Calculated properties

1. β-Si3N4(0001) with 6.0 NH2 and 6.0 NH per nm², Cl atom (in Cl2Si; bonded to Si; one of 2 alike) of the adsorbed product of the step N-SiCl3* + H → N-SiCl2* + HCl (earlier: SiCl4 binds at N-H and loses Cl as HCl), coverage 0.67 per nm²: PBEsol ΔSCF on r2SCAN+rVV10 geometries (remark: its lab check passed, but had no case like this; the product may have lower forms) Cl 2p3/2 XPS binding energy referred to the vacuum level of the surface before adsorption and calibrated to a single measured peak 203.92 eV
2. an O vacancy near the interface of amorphous HfO2 on amorphous InGaZn4O7, 2.7 Å into the amorphous InGaZn4O7 from interface 1, total charge 0, reaction: the O vacancy + H2 → 2 H on its cations: r²SCAN (remark: one path at one site in one model; may include a change elsewhere in the stack; not checked against measurements) EFS relative to neutral site + H2(g) 0.66 eV
3. beta-Ga2O3 (space group C2/m), Ag on Ga's site, on the Ga site with 6 O neighbours at a mean 2.00 Å, net spin 1 μB at charge -1 and 0 μB at charge -2: HISS + one-dimensional multiphonon theory with HSE06 coupling (remark: depends on where the coupling is taken; such values missed their lab check badly, and real capture can be far faster) direct nonradiative multiphonon electron capture cross section at T = 300 K, initial charge state -1 6.6e-17 cm²
4. amorphous SiOCN with 11% H (modelled as Si40O40N18C10H14), one CH4 molecule, at one cell's bottleneck, in a ring of 11 Si, 2 C, 2 N and 7 O atoms, centred 2.29 Å from the nearest atom of the undisturbed glass, closest contact H to H 1.88 Å, at the transition state: r2SCAN+rVV10 (remark: the glass is a bond-switching model) 13th highest harmonic eigenfrequency of the guest with the glass immobilised 250 cm⁻¹, 14th highest harmonic eigenfrequency of the guest with the glass immobilised 190 cm⁻¹
5. gallium arsenide GaAs, nearest-neighbor V_As–N_As pair, charge 0, spin 1/2, about C1 symmetry, nucleus: Ga with 4 As at 2.45 to 2.46 Å, 4.09 Å from the atom with the most spin: HSE06 (remark: this charge is never the stable one; the isotropic part lacks core polarization) A_iso(⁶⁹Ga) 87.8 MHz, dipolar hyperfine coupling T(⁶⁹Ga) (A∥ = A_iso + 2T) 4.99 MHz
6. NH3 adsorbed on fluorinated bixbyite In2O3(111), with 10.1 F per nm², coverage 0.56 per nm², intact: r2SCAN+rVV10 (remark: one of several forms of this termination; a bond of the surface opens) net QTAIM charge of the adsorbate 0.19 e, VL shift upon adsorption -0.50 eV
7. Ir(Me-amd)(CO)2 adsorbed on Al/Ir-terminated IrAl(110), Me-amd: N,N'-dimethylacetamidinate: detailed balance with unit sticking on rev-vdW-DF2 (remark: this method missed its lab check on binding energies) log10 k_des(200 °C) in s⁻¹ -10.7, log10 k_des(300 °C) in s⁻¹ -5.2, log10 k_des(400 °C) in s⁻¹ -1.3
8. HfSiO4 (space group I41/amd, No. 141), nearest-neighbor H_i–H_i pair, charge-state-specific ground-state geometry: HSE06 (remark: not checked against measurements) minimum principal component of the elastic dipole tensor for q = 0 (positive = expansive) 1.1 eV, median of the three elastic dipole tensor eigenvalues for the defect with charge 0 (positive when the crystal tends to expand) 3.3 eV, highest principal component of the elastic dipole tensor, P_max (charge state 0, positive for expansion of the host) 9.1 eV
9. a free-standing (110) film of 7 cation layers cut from monoclinic (P21/c) HfO2, bare: r2SCAN+rVV10 (remark: not checked against measurements) average Bader charge per cation in cation layer 7 from the higher-E_vac surface 2.58 e
10. Ge(111), with one Cl on each top Ge atom, etch step (*Ge)3GeCl + H2O(g) + H2O(g) → (*Ge)3Ge(OH) + HCl(g) + H2O(g) (H2O replacing Cl, with a second H2O as the proton's relay), 1.25 nm² cell: transition-state theory on rev-vdW-DF2//r2SCAN+rVV10 (remark: r2SCAN+rVV10 missed its lab check on barriers; a lower path may exist; the products lie above the transition state) log10 of the rate constant in s⁻¹ for passage from the adsorbed state through the TS at 25 °C -1.9, log10 of the rate constant in s⁻¹ for passage from the adsorbed state through the TS at 250 °C 2.7, log10 of the rate constant in s⁻¹ for passage from the adsorbed state through the TS at 600 °C 5.0
11. SiH2Cl* → SiHCl* + H* on the Sc/Si-terminated ScSi(010) surface (lattice constants c < a < b): harmonic transition-state theory on optB88-vdW//rev-vdW-DF2 (remark: the same calculation in rev-vdW-DF2 missed its lab check on barriers; no saddle, as the path falls straight to the products) log10 of the rate constant of the forward reaction in s⁻¹ at 200 °C 11.1, log10 of the rate constant of the forward reaction in s⁻¹ at 300 °C 11.2, log10 of the rate constant of the forward reaction in s⁻¹ at 400 °C 11.3, log₁₀(k_−1/s⁻¹), reverse step, per site with θ = 1 for each reacting adsorbate, T = 300 °C 12.5
12. rutile SnO2 (space group P42/mnm), vacancy of O, charge 0, atom: Sn with 5 O at 2.06 to 2.07 Å, 2.0 Å from the defect: HSE06 ΔSCF on r2SCAN geometries (remark: such values missed their lab check, which had only other elements; less sure, as charge may have moved towards the hole) Sn 3d core-level binding energy shift from the defect-free crystal -0.25 eV
13. α-Al2O3 (space group R-3c, No. 167), H_O: r²SCAN (remark: this charge state isn't settled) H–Al nearest-neighbour bond length for charge -2 1.61 angstrom, hydrogen displacement from the lattice site in the -2 charge state 1.23 angstrom
14. reaction RuH2Cl2⁺(g, rearranged) → RuH2Cl(g) + Cl⁺(g): ωB97M-V//ωB97X-D3(BJ) (remark: not checked against measurements; a species has a lower, rearranged form) fragmentation energy at 0 K 7.60 eV
15. amorphous HfF4, ligand transfer F* + SiHCl(CH3)2 → Cl* + SiHF(CH3)2, which hands Cl to a top Hf atom (originally bonded to 6 F), 1.39 nm² cell: ωB97M-V//r2SCAN+rVV10 (remark: r2SCAN+rVV10 missed its lab check on barriers; one site of one small amorphous model) forward activation barrier starting from the adsorbed reactant 0.64 eV, saddle-point energy relative to the separated reactants -0.24 eV, reverse barrier height referenced to the adsorbed products 0.86 eV, effective barrier including desorption, defined as the largest rise from any state to a later state 0.90 eV
16. tetragonal (P42/nmc) ZrO2 with Si on 12.5% of the cation sites, with the dopants filling adjacent cation planes in turn, normal to the polar phase's a axis, stress-free, Zr28Si4O64 cell: r2SCAN+rVV10 (remark: not checked against measurements; the tetragonal cell is distorted, and is tetragonal only on average) min(apc, bpc, cpc) 5.083 angstrom, intermediate pseudocubic lattice constant 5.095 angstrom, maximum pseudocubic lattice parameter 5.153 angstrom
17. gas-phase abstraction pathway from MoCl4 + H to MoCl3 + HCl: transition-state theory with Eckart tunneling on ωB97M-V//ωB97X-D3(BJ) (remark: not checked against measurements; overstated, as the saddle lies below the reactants) log10(k∞/cm³ molecule⁻¹ s⁻¹) at 100 °C -9.8, log10(k∞/cm³ molecule⁻¹ s⁻¹) at 200 °C -10.0, log10(k∞/cm³ molecule⁻¹ s⁻¹) at 300 °C -10.0, log10(k∞/cm³ molecule⁻¹ s⁻¹) at 400 °C -10.1
18. elementary step CH2NH* + * → CH2* + NH* on Cu(111): r2SCAN+rVV10//rev-vdW-DF2 (remark: not checked against measurements) ΔE of reaction with adsorbates at infinite separation 0.50 eV
19. clean Ru(0001), reaction Hf(OtBu)4 → C16H35HfO4* + H* (by C-H scission; Hf(OtBu)4 = tetrakis(tert-butoxo)hafnium) at a full inhibitor layer of (dimethylamino)trimethylsilane (bound by SiMe3(NMe2) → SiC5H14N* + ½ H2; 1.9 per nm²), less one molecule per cell,, 1.57 nm² supercell: optB88-vdW//r2SCAN+rVV10 (remark: not checked against measurements; the inhibitors move aside, over an unknown barrier) final-state energy with products adsorbed, relative to reactants at infinite separation -1.27 eV
20. molybdenum silicide MoSi2 (space group I4/mmm, No. 139), C11b, uniaxial strain ⊥ (001), transverse lattice vectors fixed: r²SCAN longitudinal elastic constant CL in the small-strain limit 539 GPa
21. first transition state in the aqueous cleavage of the Si-N bond of Si(NH2)2-NH in the ring Si(NH2)2NH(SiH2NH)3 (a cluster model of silicon nitride) by HF, 3 further explicit waters, etchant at 1 mol/L, associative path; at this point: Si-F forms: ωB97M-V/SMD//B3LYP-D4 Wiberg index of the scissile Si–N bond to the leaving group 0.80, intrinsic atomic orbital (IAO) charge on the Si center 1.74 e, intrinsic atomic orbital (IAO) charge of the departing nitrogen -1.17 e, Wiberg bond order (WBO) of the forming silicon–fluorine bond 0.17
22. amorphous In-Ga-Zn oxide (In:Ga:Zn = 3:1:2), O atom (of those within 4 Å) whose 1s level changes most at interstitial H (charge -1): LAK on r2SCAN geometries (remark: such values missed their lab check; a learned potential made the glass; some sites aren't minima in HSE06; some sites include a lasting rearrangement of the glass; most sites probably have a lower form) average magnitude of C_Q = e²qQ/h for ¹⁷O across 22 sites 3.69 MHz, minimum absolute nuclear quadrupole coupling constant C_Q of oxygen-17 among 22 sites 1.43 MHz, maximum magnitude of the ¹⁷O quadrupolar coupling constant C_Q over 22 sites 5.98 MHz, standard deviation (1σ) of the magnitude of the ¹⁷O quadrupolar coupling constant C_Q over 22 sites 1.11 MHz, average absolute ¹⁷O quadrupole coupling constant C_Q for the 7 sites where O is bonded to 2 In and 1 Ga 4.15 MHz, average absolute ¹⁷O quadrupole coupling constant C_Q for the 4 sites where O is bonded to 2 In and 1 Zn 4.58 MHz
23. nitrogen substituting for oxygen in amorphous indium gallium zinc oxide (In:Ga:Zn = 10:1:1), O site originally coordinated by Ga (1.84 Å) and two In (2.04, 2.14 Å), EF at the CBM, referenced to ½N2 and ½O2: HSE06 (remark: a learned potential made the glass; not checked against measurements, and a related check on crystals missed; a single hole may be bound too weakly; one site in one model) formation energy in charge state 0 4.70 eV
24. free pair of neutral lithium and yttrium atoms, lowest electronic state found, relative to the separated-atom limit: scalar-relativistic Hartree-Fock (remark: not checked against measurements) interaction energy at a separation of 2.4 Å 0.201 eV
25. rhodium molybdenum oxide Rh2MoO6 (space group P42/mnm, No. 136), after r2SCAN structural relaxation: LAK + Boltzmann transport with a constant mean free path (remark: the same calculation in r2SCAN missed its lab check; it has a gap, or nearly one, in some functional, so may be no metal; the mean Hall coefficient's sign depends on the scattering that is assumed) normal Hall coefficient at 295 K (low field along a, negative for n-type conduction) 29.2 ×10⁻¹⁰ m³/C, ordinary Hall coefficient R0 in the low-field limit (T = 295 K, H ∥ c, negative for electrons) -13.6 ×10⁻¹⁰ m³/C, ordinary Hall coefficient R0 in the weak-field limit at 295 K, averaged over directions (negative for electron-like carriers) 14.9 ×10⁻¹⁰ m³/C
26. amorphous Si2N2O surface terminated with 1.7 NH2, 3.4 OH and 3.4 NH groups per nm², reaction O-H* + PCl3 → O-PCl2* + HCl, at a gas pressure of 10 Pa, in a 1.18 nm² simulation cell: transition-state theory on HSE06-D3(BJ)//r2SCAN+rVV10 (remark: r2SCAN+rVV10 missed its lab check on sticking probabilities; its edge-sharing tetrahedra may be unusually reactive; one patch of a glass that a learned potential made; the slab has a lower form; with estimated vibrations) log k (base 10, k in s⁻¹) for the surface reaction from the adsorbed state at 250 °C 0.6
27. molybdenum nitride MoN (space group Pnma, No. 62), Cu diffusing interstitially, b < c < a: r²SCAN q_Bader(Cu) at the transition state 0.10 e, μ(Cu) at the transition state 0.0 μ_B, transition-state relaxation volume 18.4 Å^3, closest Cu-N contact in the saddle-point configuration 1.73 angstrom, closest Cu-Mo contact in the saddle-point configuration 2.20 angstrom
28. surface reaction SiI2CH2CHCH2_ads → CH2CHCH2_ads + SiI2_ads at the Co/Si-terminated (100) surface of CoSi: rev-vdW-DF2 (remark: not checked against measurements; a pose with a barely broken bond is lower) ΔE of reaction with adsorbates at infinite separation -0.34 eV
29. aqueous acid–base equilibrium [NbO(OH)3(H2O)2] ⇌ H⁺ + [NbO(OH)4(H2O)]⁻: ωB97M-V/SMD//B3LYP-D4 with 12 explicit outer waters (remark: this method missed its lab check; the method's mean absolute error on like measurements is 1.6 log units) −log Ka at 25 °C 5.7, ΔrG° at 25 °C 32.8 kJ/mol
30. alpha-quartz SiO2, nearest-neighbor V_O–C_Si pair, defect charge of +2: r²SCAN Q_Si (Bader, single atom at r = 3.7 Å from the defect centre) 3.24 e, Q_Si (Bader, single atom at r = 3.9 Å from the defect centre) 3.23 e, Q_Si (Bader, single atom at r = 4.1 Å from the defect centre) 3.23 e, Q_O (Bader, single atom at r = 4.2 Å from the defect centre) -1.65 e, Q_O (Bader, single atom at r = 4.7 Å from the defect centre) -1.61 e, Q_Si (Bader, single atom at r = 5.0 Å from the defect centre) 3.23 e
31. the gas-phase dissociation CuCp(NH3)⁺ → CuCp⁺ + NH3: ωB97M-V//ωB97X-D3(BJ) (remark: not checked against measurements) fragmentation energy at 0 K 2.19 eV
32. N-decorated O vacancy near the interface of amorphous Al2O3 on amorphous InGaZnO4, a-InGaZnO4 side of interface 1, d = 6.4 Å: HSE06 (remark: one site in one model; the defect moves or rebonds away from this site; a lower structure may be missing; not checked against measurements) energy gain on capture of a free N atom (positive if bound), Fermi level at the a-InGaZnO4 conduction band minimum 3.52 eV